{"compound": "molybdenum(VI) oxide-II", "space_group": "P21/m, no. 11", "system": "F_O center (site 2 of 3), 4.17% F-doped", "method": "DFT-LDA", "remark": "doubtful", "total magnetic moment per cell [μB]": 0.325, "maximum site-projected spin moment [μB]": 0.077}